Ce<sub>3</sub>Al in P6<sub>3</sub>/mmc, No. 194
functional: r²SCAN
E<sub>form</sub>: -0.2 eV/atom
experiment: formation enthalpy -22 kcal/mol (298 K)

Hg2Cd2ZnTe5 in C2, temperature: 900, bands: hse06, carriers: holes, doping: 19
functional: phonons at Γ and the response to a field (r2SCAN+rVV10)
static dielectric constant used in AMSET: 14.7
effective energy of the polar optical phonons: 14 meV

Cu<sub>3</sub>InTe<sub>4</sub> in P3m1, No. 156
functional: r²SCAN
net spin moment: 0.0 μ_B/atom

CuNbO<sub>3</sub> in C2/m, No. 12, (11-1)-oriented surface
functional: r2SCAN+U
E<sub>surf</sub>: 0.7 J/m2

ilmenite NaBiO<sub>3</sub>
functional: r2SCANh
theoretical smallest valence-to-conduction band separation at the same k-point: 2.69 eV
theoretical density: 6.57 g/cm3
formation energy with respect to competing phases: -12 meV/atom
experiment: density 6.5 g/cm³ (given as relative density)

OsAl3 in P63/mmc
functional: r2SCAN, from the Fermi surface
average Drude plasma frequency: 4.65 eV

TiTe3 in P21/m, (001) surface
functional: r2SCAN+rVV10
E<sub>vac</sub> − E<sub>F</sub>: 4.8 eV

ThBN in Cmcm
functional: r²SCAN
maximum zone-center phonon frequency without the nonanalytic correction: 914 cm^-1
position of the strongest Raman peak between 700 and 1400 cm⁻¹: 914 cm^-1